HSE06 on r2SCAN geometries run on amorphous In2O3, O atom (bonded to 4 In at 2.13 to 2.19 Å), defect-free, quenched sample 5 (remark: such values missed their lab check; a learned potential made the glass) finished: NQCC C_Q for ¹⁷O = -0.83 MHz